Calculated properties

S diffusion along the Σ9 (114)[1-10] symmetric tilt grain boundary in bcc Mo was studied in RPBE (remark: the same calculation in r2SCAN missed its lab check; may depend on the cell's width), where its S interstitial(cy) migration barrier along [22-1] equals 2.93 eV.